DFT results

Q: What does PBEsol+DMFT give for Ge substituting for Se in 1T-VSe2 in P-3m1 (1 in 18)?
A: The largest lasting moment of a d shell in the paramagnet is 0.956 μB and the largest instantaneous moment of a d shell is 2.049 μB.

Q: What does PBEsol+DMFT give for MnSb2 in Pa-3?
A: The largest lasting moment of a d shell in the paramagnet is 3.156 μB and the largest instantaneous moment of a d shell is 3.355 μB.

Task: estimate the PBEsol+DMFT result for Al2CoPt in P21.
Answer: largest lasting moment of a d shell in the paramagnet 0.452 μB, largest instantaneous moment of a d shell 1.398 μB and mass enhancement of the quasiparticles 1.617

Task: estimate the PBEsol+DMFT result for NbMo3Se4Te4 in P3m1.
Answer: largest lasting moment of a d shell in the paramagnet 0.291 μB and largest instantaneous moment of a d shell 1.799 μB

Q: What does PBEsol+DMFT give for NbSeSnTe3 in Pm?
A: The largest lasting moment of a d shell in the paramagnet is 0.153 μB, the largest instantaneous moment of a d shell is 1.730 μB and the mass enhancement of the quasiparticles is 1.090.

Task: estimate the PBEsol+DMFT result for the (10-10) surface of Y3RhIn2Al3 in P-62m (6.2 Å film).
Answer: largest lasting moment of a d shell in the paramagnet 0.047 μB, largest instantaneous moment of a d shell 1.182 μB and mass enhancement of the quasiparticles 1.007

Q: What does PBEsol+DMFT give for the (110) surface of RuRh2Co in P4/mmm (3.7 Å film)?
A: The largest lasting moment of a d shell in the paramagnet is 1.593 μB, the largest instantaneous moment of a d shell is 1.909 μB and the mass enhancement of the quasiparticles is 3.748.

Q: What does PBEsol+DMFT give for hexagonal NiTe?
A: The largest lasting moment of a d shell in the paramagnet is 0.093 μB, the largest instantaneous moment of a d shell is 0.977 μB and the mass enhancement of the quasiparticles is 1.331.

Task: estimate the PBEsol+DMFT result for the point defect Cu_Ti in B2 RuTi (1 out of 16).
Answer: largest lasting moment of a d shell in the paramagnet 0.070 μB and largest instantaneous moment of a d shell 1.558 μB

Q: What does PBEsol+DMFT give for the neutral point defect Se_i in S3SeVW in P3m1 (supercell of 36 atoms)?
A: The largest lasting moment of a d shell in the paramagnet is 0.518 μB and the largest instantaneous moment of a d shell is 1.843 μB.

Q: What does PBEsol+DMFT give for the point defect Ca_Sr (site 1 of 2) in LiO9Ru2Sr3 in P-3 (1 out of 9)?
A: The largest lasting moment of a d shell in the paramagnet is 1.235 μB and the largest instantaneous moment of a d shell is 2.025 μB.

Task: estimate the PBEsol+DMFT result for the (001) surface of MgMnF4 in C2/c (7.3 Å film).
Answer: largest lasting moment of a d shell in the paramagnet 4.923 μB and largest instantaneous moment of a d shell 4.930 μB